Crystal  Functional  Remark  Bond dissociation energy at 0 K [eV]
gas-phase dissociation GeMe3(OH) → GeMe3 + OH  PBE0-D3(BJ)//ωB97X-D3(BJ)  not checked against measurements  4.40